Simulation summary

Within r²SCAN's bands fitted to HSE06's (with spin-orbit coupling), ScSbTe$_3$ (R3m, #160) (temperature: 600, bands: hse06, carriers: holes, doping: 19) is found to have a HSE06+SOC band gap of the bands used of 0.38 eV.
Within r²SCAN's bands fitted to HSE06's (with spin-orbit coupling), ordered Tl$_2$SiTe$_{2.5}$Se$_{0.5}$ (P$\bar{1}$, #2) is found to have a HSE06+SOC band gap of the bands used of 0.85 eV.
CsInSb3As (P1) (temperature: 600, bands: hse06, carriers: electrons, doping: 19) was studied in r²SCAN's bands fitted to HSE06's (with spin-orbit coupling), where its HSE06+SOC band gap of the bands used equals 1.54 eV.
beta′-MoO$_3$ (temperature: 900, bands: hse06, carriers: electrons, doping: 19) was studied in r²SCAN's bands fitted to HSE06's (with spin-orbit coupling), where its HSE06+SOC band gap of the bands used equals 2.83 eV.
Within r²SCAN's bands fitted to HSE06's (with spin-orbit coupling), CaZnSbBr (P-3m1) (temperature: 900, bands: hse06, carriers: electrons, doping: 19) is found to have a HSE06+SOC band gap of the bands used of 0.83 eV.
Sn$_3$Te$_2$Se (Pnma, #62) (temperature: 900, bands: hse06, carriers: electrons, doping: 19) was studied in r²SCAN's bands fitted to HSE06's (with spin-orbit coupling), where its HSE06+SOC band gap of the bands used equals 0.60 eV.
ordered Mg$_{0.2}$Cd$_{0.8}$Se (I$\bar{4}$, #82) was studied in r²SCAN's bands fitted to HSE06's (with spin-orbit coupling), where its HSE06+SOC band gap of the bands used equals 1.81 eV.
Within r²SCAN's bands fitted to HSE06's (with spin-orbit coupling), Na6LaBi3 (R-3m) (temperature: 900, bands: hse06, carriers: electrons, doping: 19) is found to have a HSE06+SOC band gap of the bands used of 0.29 eV.
2H-MoTe2 (P63/mmc) was studied in r²SCAN's bands fitted to HSE06's (with spin-orbit coupling), where its HSE06+SOC band gap of the bands used equals 1.15 eV.
B1 BaSe (temperature: 300, bands: hse06, carriers: holes, doping: 19) was studied in r²SCAN's bands fitted to HSE06's (with spin-orbit coupling), where its HSE06+SOC band gap of the bands used equals 2.66 eV.
Within r²SCAN's bands fitted to HSE06's (with spin-orbit coupling), Sn3SeS2 (Pnma) (temperature: 900, bands: hse06, carriers: electrons, doping: 19) is found to have a HSE06+SOC band gap of the bands used of 1.05 eV.
Sr$_2$GeI$_2$ (P2$_1$/m, #11) (temperature: 600, bands: hse06, carriers: electrons, doping: 19) was studied in r²SCAN's bands fitted to HSE06's (with spin-orbit coupling), where its HSE06+SOC band gap of the bands used equals 0.59 eV.
Within r²SCAN's bands fitted to HSE06's (with spin-orbit coupling), ordered Mg$_{0.5}$Hg$_{0.25}$Zn$_{0.25}$Sb (Pc, #7) (temperature: 600, bands: hse06, carriers: electrons, doping: 19) is found to have a HSE06+SOC band gap of the bands used of 0.63 eV.
Within r²SCAN's bands fitted to HSE06's (with spin-orbit coupling), Si41C39 (P-4) (temperature: 900, bands: hse06, carriers: holes, doping: 19) is found to have a HSE06+SOC band gap of the bands used of 1.82 eV.
SiTe2 (I-42d) (temperature: 900, bands: hse06, carriers: electrons, doping: 19) was studied in r²SCAN's bands fitted to HSE06's (with spin-orbit coupling), where its HSE06+SOC band gap of the bands used equals 1.54 eV.
Pd$_3$SnO$_8$ (P2$_1$/c, #14) (temperature: 900, bands: hse06, carriers: electrons, doping: 19) was studied in r²SCAN's bands fitted to HSE06's (with spin-orbit coupling), where its HSE06+SOC band gap of the bands used equals 1.36 eV.
Zn2Mo3O8 (P63mc) was studied in r²SCAN's bands fitted to HSE06's (with spin-orbit coupling), where its HSE06+SOC band gap of the bands used equals 2.90 eV.
CuHg2AlTe4 (I-42m) (temperature: 600, bands: hse06, carriers: electrons, doping: 19) was studied in r²SCAN's bands fitted to HSE06's (with spin-orbit coupling), where its HSE06+SOC band gap of the bands used equals 0.73 eV.
ordered Hg$_{0.25}$Zn$_{0.75}$Sb$_2$ (P2$_1$, #4) (temperature: 600, bands: hse06, carriers: holes, doping: 19) was studied in r²SCAN's bands fitted to HSE06's (with spin-orbit coupling), where its HSE06+SOC band gap of the bands used equals 0.93 eV.
Sn2GeTe3 (P3m1) (temperature: 600, bands: hse06, carriers: electrons, doping: 19) was studied in r²SCAN's bands fitted to HSE06's (with spin-orbit coupling), where its HSE06+SOC band gap of the bands used equals 0.35 eV.
Within r²SCAN's bands fitted to HSE06's (with spin-orbit coupling), In$_2$Te$_4$S (P$\bar{1}$, #2) (temperature: 300, bands: hse06, carriers: electrons, doping: 19) is found to have a HSE06+SOC band gap of the bands used of 1.18 eV.
GeSiTe$_3$ (P$\bar{3}$, #147) (temperature: 600, bands: hse06, carriers: electrons, doping: 19) was studied in r²SCAN's bands fitted to HSE06's (with spin-orbit coupling), where its HSE06+SOC band gap of the bands used equals 1.28 eV.
Within r²SCAN's bands fitted to HSE06's (with spin-orbit coupling), Li$_3$PbBi$_3$Te$_7$ (R3, #146) (temperature: 600, bands: hse06, carriers: electrons, doping: 19) is found to have a HSE06+SOC band gap of the bands used of 0.57 eV.
Within r²SCAN's bands fitted to HSE06's (with spin-orbit coupling), Ba2YMgSb3 (P63/mmc) (temperature: 600, bands: hse06, carriers: electrons, doping: 19) is found to have a HSE06+SOC band gap of the bands used of 0.29 eV.